DFT results

[AM05] tetragonal Al2Pd3Zn (P4/mmm), on the lattice of Mg2Pd3Zn: theoretical band gap = 0.00 eV